Calculated properties

In2Ga7 [P-31m]
functional: r2SCAN
atomic volume: 20 A^3/atom